Crystal & Symmetry & System & Method & Result \\
\hline
hexagonal Ti$_{5}$Si$_{3}$ & P6$_{3}$/mcm & indium dopant on a silicon site & r2SCAN meta-GGA & magnetic moment on the In atom 0 μB; relaxation volume 9.9 Å³; d$_{min}$(In-Ti) 2.67 angstrom; d$_{min}$(In-Si) 2.99 angstrom \\
orthorhombic TiSi$_{2}$ & Cmcm & interstitial indium (In$_\text{i}$) diffusion, axes a < c < b & r2SCAN meta-GGA & magnetic moment of In in the lowest-energy state 0 μB; defect-induced volume change upon relaxation, lowest-energy state 30.3 Å³; minimum In-Si distance in the ground state 2.55 angstrom; minimum In-Ti distance in the ground state 2.75 angstrom \\